First-principles data

Q: What does TPSS give for Au2AlBO4 in I-4?
A: The mean density of states in a window of roughly ±0.2 eV centred on E<sub>F</sub> is 0.456 states/eV per atom.

Q: What does r2SCAN+D3(BJ) give for C<sub>12</sub>H<sub>10</sub>As<sub>2</sub>Te<sub>2</sub> in P1?
A: The ΔE<sub>f</sub> is 0.19 eV atom⁻¹.